RuNi$_{2}$Ti [P4/mmm] by r2SCAN => electronic density of states at the Fermi level N(E$_{F}$) 0.66 per eV per atom
SnGaMo$_{4}$C$_{2}$ [P$\bar{6}$m2] by r2SCAN => electronic density of states at the Fermi level N(E$_{F}$) 0.59 per eV per atom